metal-ferroelectric-metal stack of (111)-oriented Pca2_1 ZrO2 and Ag(111) electrodes at zero bias, film: 6 cation layers, single domain, electrodes: FCC Ag strained to film, interfaces: abrupt, polarization reference: cubic fluorite by r²SCAN+rVV10 (remark: not checked against measurements; the electrode is strained by up to 6.2%) => zero-field out-of-plane polarisation of the structure at the film centre, referenced to the cubic fluorite phase 26.0 μC cm⁻², dielectric displacement at the film centre 24.5 μC cm⁻², perpendicular strain ε⊥ at the centre of the film, measured from bulk with the same in-plane lattice 0.2 %
short-circuited TiN(111)/wz-AlN(0001)/TiN(111) heterostructure with each electrode terminated by its Ti plane, 8 cation planes thick, rock-salt TiN strained to fit the film, abrupt single-domain model, with 2/3 N added for each outermost cation at its top interface, polarized toward the top interface by r²SCAN+rVV10 (remark: not checked against measurements) => out-of-plane polarization Pz of the film's central structure, evaluated at zero field with the nonpolar layered hexagonal phase as the reference 137.4 μC cm⁻², dielectric displacement at the film centre 139.4 μC cm⁻², perpendicular strain ε⊥ at the centre of the film, measured from bulk with the same in-plane lattice 0.2 %, mean out-of-plane polar cation–anion off-centring in the bulk material 0.59 Å
a shorted capacitor of polar (Pca21) HfO2 (111) between Ru(0001) electrodes, 6 cation planes thick, hcp Ru strained to fit the film, abrupt single-domain model, polarization counted from cubic fluorite, with 1/2 F added for each outermost cation at its top interface, polarized toward the top interface by r²SCAN+rVV10 (remark: not checked against measurements) => zero-field out-of-plane polarisation of the structure at the film centre, referenced to the cubic fluorite phase 35.2 μC cm⁻², dielectric displacement at the film centre 35.4 μC cm⁻², perpendicular strain ε⊥ at the centre of the film, measured from bulk with the same in-plane lattice -0.1 %, mean out-of-plane polar cation–anion off-centring in the bulk material 0.17 Å
wurtzite Al0.67Sc0.33N(0001) film sandwiched between two Pt(111) electrodes under short-circuit boundary conditions, 8-cation-plane film, zigzag-chain ordered alloy, fcc Pt electrodes strained in-plane to match the film, sharp interfaces, single domain, Ti monolayer in place of the interfacial Pt plane of the top electrode, P directed toward the top interface by r²SCAN+rVV10 (remark: not checked against measurements; an electrode reconstructed) => out-of-plane polarization Pz of the film's central structure, evaluated at zero field with the nonpolar layered hexagonal phase as the reference 100.5 μC cm⁻², dielectric displacement at the film centre 98.0 μC cm⁻², perpendicular strain ε⊥ at the centre of the film, measured from bulk with the same in-plane lattice -0.6 %